Computed values

Formula	Space group	System	Theory	Surface formation energy [J/m²]
Li$_{3}$PdSr	P2$_{1}$/m	(100) facet	r2SCAN	0.44